| Compound | Space group | System | Method | Result |
|---|---|---|---|---|
| (112̄0)-oriented SrCaCu₂P₂ surface | #164 | 8.0 Å thick film | r²SCAN | mean distance to the nearest neighbour 2.472 Å; distance between the film's outermost nuclei 6.282 Å; shortest distance between two atoms 2.217 Å |
| (100)-oriented ordered Rb₀.₅Li₀.₅Br surface | #71 | 4.3 Å thick film | HSE06 | mean distance to the nearest neighbour 2.611 Å; distance between the film's outermost nuclei 4.313 Å; shortest distance between two atoms 2.354 Å |
| Hf5Fe4Cu | P4/mmm | (110) surface, 8.7 Å film | r²SCAN | mean distance to the nearest neighbour 2.663 Å; distance between the film's outermost nuclei 6.830 Å; shortest distance between two atoms 2.587 Å |
| (110)-oriented Ta₂Nb₂Mn surface | #139 | 8.9 Å thick film | r²SCAN | mean distance to the nearest neighbour 2.615 Å; distance between the film's outermost nuclei 6.881 Å; shortest distance between two atoms 2.474 Å |
| Nb₂Mo₂O₁₁ | #166 | freestanding sheet, number of layers: 2 | HSE06+D3 | mean distance to the nearest neighbour 1.791 Å; height between the outermost atoms 17.64 Å; mean spacing of the layers 8.549 Å |
| Mg₂ZnO₃ | - | (001) thin film, t_film ≈ 13 Å, surface ∥ parent {100}_cubic, outermost Zn → Cu | PBEsol | mean distance to the nearest neighbour 2.103 Å; height between the outermost atoms 10.60 Å; distance from a replaced site to the nearest atom of the rest of the film 2.117 Å |
| (010)-oriented CuHgSI surface | #33 | 4.2 Å thick film | r²SCAN | mean distance to the nearest neighbour 2.335 Å; distance between the film's outermost nuclei 2.996 Å; shortest distance between two atoms 2.174 Å |
| Cd5SSe3Te | R3m | (11-20) surface, 4.3 Å film | HSE06 | mean distance to the nearest neighbour 2.564 Å; distance between the film's outermost nuclei 3.114 Å; shortest distance between two atoms 2.458 Å |
| (101̄0)-oriented Mg₃RuPd₂Sn₃ surface | #189 | 13.1 Å thick film | r²SCAN | mean distance to the nearest neighbour 2.733 Å; distance between the film's outermost nuclei 11.64 Å; shortest distance between two atoms 2.676 Å |
| (110)-oriented MgHfNi₂Bi₂ surface | #122 | 6.5 Å thick film | PBEsol | mean distance to the nearest neighbour 2.591 Å; distance between the film's outermost nuclei 4.825 Å; shortest distance between two atoms 2.480 Å |
| Mg2Zr2Zn | I4/mmm | (001) surface, 10.3 Å film | r²SCAN | mean distance to the nearest neighbour 2.972 Å; distance between the film's outermost nuclei 7.926 Å; shortest distance between two atoms 2.889 Å |
| (110)-oriented MgLa₂Y surface | #99 | 5.2 Å thick film | r²SCAN | mean distance to the nearest neighbour 3.277 Å; distance between the film's outermost nuclei 2.663 Å; shortest distance between two atoms 3.158 Å |
| (001)-oriented AuAg₃ surface | #63 | 7.1 Å thick film | r²SCAN | mean distance to the nearest neighbour 2.887 Å; distance between the film's outermost nuclei 4.851 Å; shortest distance between two atoms 2.872 Å |
| (010)-oriented Ca₂SnSe₄ surface | #55 | 5.8 Å thick film | HSE06 | mean distance to the nearest neighbour 2.734 Å; distance between the film's outermost nuclei 4.743 Å; shortest distance between two atoms 2.622 Å |
| (001)-oriented MgLa₃Al surface | #63 | 10.9 Å thick film | r²SCAN | mean distance to the nearest neighbour 3.273 Å; distance between the film's outermost nuclei 9.035 Å; shortest distance between two atoms 3.208 Å |
| BaScAu | P4/nmm | (100) surface, 12.0 Å film | r²SCAN | mean distance to the nearest neighbour 2.908 Å; distance between the film's outermost nuclei 10.23 Å; shortest distance between two atoms 2.658 Å |